DFT results

Q: What does PBEsol ΔSCF on r²SCAN+rVV10 geometries give for a surface Hf atom (bonded to 6 O, and to N of the adsorbate; 3.2 Å below the adsorbate-free surface's top heavy atom) beside intact adsorbed tBuNH2 on am-HfO2 with a surface OH concentration of 6.7 per nm² (coverage = 0.84/nm2) (remark: its lab check passed, but had no case like this; one small patch, and a learned potential made the glass; its calibration, in a metal, may not carry over; less sure for a transition metal in a compound)?
A: The core-level Hf 4f7/2 binding energy (from the vacuum level of the adsorbate-free surface, calibrated to one measured line) is 20.37 eV.